r²SCAN run on MnCoIrSi (space group F-43m) finished: max. phonon frequency = 367 1/cm, mean phonon frequency = 221 1/cm, Debye temperature Θ_D based on the mean phonon frequency ⟨ω⟩ = 424 K, width of the widest forbidden frequency range between phonon bands = 43 1/cm, ZPVE = 41.1 meV per atom, isochoric specific heat capacity (298 K) = 0.269 J g⁻¹ K⁻¹
r2SCAN+rVV10 run on Se2TeY2 (space group #71) finished: max. phonon frequency = 261 1/cm, highest LO phonon frequency at Γ = 261 1/cm, mean phonon frequency = 130 1/cm, Debye temperature Θ_D based on the mean phonon frequency ⟨ω⟩ = 249 K, width of the widest forbidden frequency range between phonon bands = 0 1/cm, ZPVE = 24.1 meV per atom
r²SCAN run on Cu2P7 (space group #12) finished: max. phonon frequency = 505 1/cm, mean phonon frequency = 281 1/cm, Debye temperature Θ_D based on the mean phonon frequency ⟨ω⟩ = 539 K, width of the widest forbidden frequency range between phonon bands = 7 1/cm, ZPVE = 52.2 meV per atom, isochoric specific heat capacity (298 K) = 0.549 J g⁻¹ K⁻¹
r2SCAN+rVV10 run on β-BiI finished: max. phonon frequency = 142 1/cm, highest LO phonon frequency at Γ = 136 1/cm, mean phonon frequency = 73 1/cm, Debye temperature Θ_D based on the mean phonon frequency ⟨ω⟩ = 141 K, width of the widest forbidden frequency range between phonon bands = 0 1/cm, ZPVE = 13.7 meV per atom
r²SCAN run on Ga4Ti2Zr (space group #139) finished: max. phonon frequency = 329 1/cm, mean phonon frequency = 180 1/cm, Debye temperature Θ_D based on the mean phonon frequency ⟨ω⟩ = 346 K, width of the widest forbidden frequency range between phonon bands = 0 1/cm, ZPVE = 33.5 meV per atom, isochoric specific heat capacity (298 K) = 0.349 J g⁻¹ K⁻¹
r2SCAN+U run on MoO9Sr3Ta2 (space group #164) (remark: has imaginary modes; may be too low, without LO-TO splitting) finished: max. phonon frequency = 833 1/cm
r²SCAN run on AsBaBiO5 (space group #2) finished: max. phonon frequency = 871 1/cm, highest LO phonon frequency at Γ = 871 1/cm, mean phonon frequency = 324 1/cm, Debye temperature Θ_D based on the mean phonon frequency ⟨ω⟩ = 621 K, width of the widest forbidden frequency range between phonon bands = 138 1/cm, ZPVE = 60.2 meV per atom
r²SCAN run on K2O3Pb (space group #62) finished: max. phonon frequency = 618 1/cm, highest LO phonon frequency at Γ = 618 1/cm, mean phonon frequency = 232 1/cm, Debye temperature Θ_D based on the mean phonon frequency ⟨ω⟩ = 445 K, width of the widest forbidden frequency range between phonon bands = 60 1/cm, ZPVE = 43.2 meV per atom
r²SCAN run on tetrarooseveltite (AsBiO4) finished: max. phonon frequency = 861 1/cm, highest LO phonon frequency at Γ = 861 1/cm, mean phonon frequency = 359 1/cm, Debye temperature Θ_D based on the mean phonon frequency ⟨ω⟩ = 688 K, width of the widest forbidden frequency range between phonon bands = 211 1/cm, ZPVE = 66.7 meV per atom
r²SCAN run on BeO4Y2 (space group #62) finished: max. phonon frequency = 1091 1/cm, highest LO phonon frequency at Γ = 1091 1/cm, mean phonon frequency = 402 1/cm, Debye temperature Θ_D based on the mean phonon frequency ⟨ω⟩ = 772 K, width of the widest forbidden frequency range between phonon bands = 154 1/cm, ZPVE = 74.8 meV per atom
r²SCAN run on La3O7Sb (space group #63) finished: max. phonon frequency = 724 1/cm, mean phonon frequency = 302 1/cm, Debye temperature Θ_D based on the mean phonon frequency ⟨ω⟩ = 580 K, width of the widest forbidden frequency range between phonon bands = 0 1/cm, ZPVE = 56.2 meV per atom, isochoric specific heat capacity (298 K) = 0.344 J g⁻¹ K⁻¹
r²SCAN run on B2O6ScY (space group #148) finished: max. phonon frequency = 1380 1/cm, highest LO phonon frequency at Γ = 1380 1/cm, mean phonon frequency = 520 1/cm, Debye temperature Θ_D based on the mean phonon frequency ⟨ω⟩ = 997 K, width of the widest forbidden frequency range between phonon bands = 273 1/cm, ZPVE = 96.6 meV per atom
r2SCAN+U run on CoF6Pt (space group #163) finished: max. phonon frequency = 631 1/cm, mean phonon frequency = 305 1/cm, Debye temperature Θ_D based on the mean phonon frequency ⟨ω⟩ = 586 K, width of the widest forbidden frequency range between phonon bands = 163 1/cm, ZPVE = 56.8 meV per atom, isochoric specific heat capacity (298 K) = 0.441 J g⁻¹ K⁻¹
r2SCAN+U run on IrNiO6Sb (space group #102) finished: max. phonon frequency = 784 1/cm, mean phonon frequency = 402 1/cm, Debye temperature Θ_D based on the mean phonon frequency ⟨ω⟩ = 771 K, width of the widest forbidden frequency range between phonon bands = 97 1/cm, ZPVE = 74.8 meV per atom, isochoric specific heat capacity (298 K) = 0.346 J g⁻¹ K⁻¹
r²SCAN run on BiO12P4 (space group #15) (remark: may be too low, without LO-TO splitting) finished: max. phonon frequency = 1194 1/cm
r²SCAN run on olivine-type GeNaO4Tm finished: max. phonon frequency = 864 1/cm, highest LO phonon frequency at Γ = 864 1/cm, mean phonon frequency = 350 1/cm, Debye temperature Θ_D based on the mean phonon frequency ⟨ω⟩ = 671 K, width of the widest forbidden frequency range between phonon bands = 99 1/cm, ZPVE = 65.0 meV per atom
r²SCAN run on CuNaO2 (space group #12) finished: max. phonon frequency = 723 1/cm, highest LO phonon frequency at Γ = 723 1/cm, mean phonon frequency = 346 1/cm, Debye temperature Θ_D based on the mean phonon frequency ⟨ω⟩ = 663 K, width of the widest forbidden frequency range between phonon bands = 71 1/cm, ZPVE = 64.3 meV per atom
r²SCAN run on Ba2O2Se2Sn (space group #139) finished: max. phonon frequency = 444 1/cm, highest LO phonon frequency at Γ = 402 1/cm, mean phonon frequency = 169 1/cm, Debye temperature Θ_D based on the mean phonon frequency ⟨ω⟩ = 324 K, width of the widest forbidden frequency range between phonon bands = 0 1/cm, ZPVE = 31.4 meV per atom
r2SCAN+rVV10 run on tsumoite (BiTe) (remark: may be too low, without LO-TO splitting) finished: max. phonon frequency = 143 1/cm
r²SCAN run on AuO6Y3 (space group #2) finished: max. phonon frequency = 686 1/cm, highest LO phonon frequency at Γ = 686 1/cm, mean phonon frequency = 326 1/cm, Debye temperature Θ_D based on the mean phonon frequency ⟨ω⟩ = 626 K, width of the widest forbidden frequency range between phonon bands = 0 1/cm, ZPVE = 60.7 meV per atom
r2SCAN+U run on FMn2O3 (space group #38) finished: max. phonon frequency = 828 1/cm, highest LO phonon frequency at Γ = 811 1/cm, mean phonon frequency = 387 1/cm, Debye temperature Θ_D based on the mean phonon frequency ⟨ω⟩ = 742 K, width of the widest forbidden frequency range between phonon bands = 13 1/cm, ZPVE = 72.0 meV per atom
r²SCAN run on Ag2Se (space group #62) (remark: may be too low, without LO-TO splitting) finished: max. phonon frequency = 171 1/cm
r²SCAN run on Cl3O12Y (space group #176) finished: max. phonon frequency = 1295 1/cm, highest LO phonon frequency at Γ = 1295 1/cm, mean phonon frequency = 509 1/cm, Debye temperature Θ_D based on the mean phonon frequency ⟨ω⟩ = 977 K, width of the widest forbidden frequency range between phonon bands = 345 1/cm, ZPVE = 94.7 meV per atom
r2SCAN+U run on Bi6CoO8(SO4)2 (space group C2) finished: max. phonon frequency = 1195 1/cm, highest LO phonon frequency at Γ = 1195 1/cm, mean phonon frequency = 363 1/cm, Debye temperature Θ_D based on the mean phonon frequency ⟨ω⟩ = 697 K, width of the widest forbidden frequency range between phonon bands = 331 1/cm, ZPVE = 67.5 meV per atom
r²SCAN run on Ba2LaO6Ru (space group #148) finished: max. phonon frequency = 739 1/cm, mean phonon frequency = 270 1/cm, Debye temperature Θ_D based on the mean phonon frequency ⟨ω⟩ = 518 K, width of the widest forbidden frequency range between phonon bands = 122 1/cm, ZPVE = 50.2 meV per atom, isochoric specific heat capacity (298 K) = 0.344 J g⁻¹ K⁻¹
r²SCAN run on Dy3FO12Se4 (space group #186) (remark: has imaginary modes) finished: max. phonon frequency = 893 1/cm, highest LO phonon frequency at Γ = 893 1/cm
r²SCAN run on SrMg(SO4)2 (space group R-3) finished: max. phonon frequency = 1225 1/cm, highest LO phonon frequency at Γ = 1224 1/cm, mean phonon frequency = 497 1/cm, Debye temperature Θ_D based on the mean phonon frequency ⟨ω⟩ = 953 K, width of the widest forbidden frequency range between phonon bands = 341 1/cm, ZPVE = 92.4 meV per atom
r²SCAN run on O8Sr2Te3 (space group #15) finished: max. phonon frequency = 789 1/cm, highest LO phonon frequency at Γ = 789 1/cm, mean phonon frequency = 308 1/cm, Debye temperature Θ_D based on the mean phonon frequency ⟨ω⟩ = 592 K, width of the widest forbidden frequency range between phonon bands = 65 1/cm, ZPVE = 57.4 meV per atom
r²SCAN run on fct FePt finished: max. phonon frequency = 264 1/cm, mean phonon frequency = 151 1/cm, Debye temperature Θ_D based on the mean phonon frequency ⟨ω⟩ = 290 K, width of the widest forbidden frequency range between phonon bands = 0 1/cm, ZPVE = 28.1 meV per atom, isochoric specific heat capacity (298 K) = 0.189 J g⁻¹ K⁻¹ [measured: FePt (L1_0, P4/mmm): Debye temperature = 340 K (correlated Debye model)]
r²SCAN run on CsBO2 (space group R-3c) finished: max. phonon frequency = 1526 1/cm, mean phonon frequency = 480 1/cm, Debye temperature Θ_D based on the mean phonon frequency ⟨ω⟩ = 920 K, width of the widest forbidden frequency range between phonon bands = 179 1/cm, ZPVE = 89.2 meV per atom, isochoric specific heat capacity (298 K) = 0.379 J g⁻¹ K⁻¹
r2SCAN+rVV10 run on Cs2HgPdCl6 (space group I4/mmm) finished: max. phonon frequency = 340 1/cm, highest LO phonon frequency at Γ = 340 1/cm, mean phonon frequency = 125 1/cm, Debye temperature Θ_D based on the mean phonon frequency ⟨ω⟩ = 240 K, width of the widest forbidden frequency range between phonon bands = 86 1/cm, ZPVE = 23.3 meV per atom
r²SCAN run on enargite AsCu3S4 (remark: may be too low, without LO-TO splitting) finished: max. phonon frequency = 361 1/cm